Computed values

formula  symmetry  method  elastic constant C44 [GPa]  Poisson's ratio (Hill average)  longitudinal speed of sound in a polycrystal [km/s]  transverse speed of sound in a polycrystal [km/s]  elastic Debye temperature [K]
ordered Zn0.5Hg0.5Se  P-4m2, #115  DFT (PBEsol)  27.63  0.348  3.482  1.681  190.9